{"formula": "TaFe2Ni2Zn", "sg": "Imm2", "case": "1 + 1 superlattice", "xc": "mBEEF", "density of states N(E) averaged over approximately EF ± 0.4 eV [states/eV per atom]": 0.788, "spin polarisation near the Fermi level [%]": -31.94, "largest on-site spin moment [μ_B]": 2.323}
{"formula": "Cd₄S₂SeTe", "sg": "I-4, tetragonal", "xc": "r²SCAN", "V/N [Å3/atom]": 28.5}
{"formula": "Ta₆AgAu", "sg": "P4/mmm, tetragonal", "case": "1 + 1 superlattice", "xc": "LDA", "V/N [Å3/atom]": 17.0}
{"formula": "FeRuNi₂Au₄", "sg": "P4mm, tetragonal", "case": "1 + 1 superlattice", "xc": "PBEsol+SOC", "total magnetic moment per atom [μB per atom]": 0.44}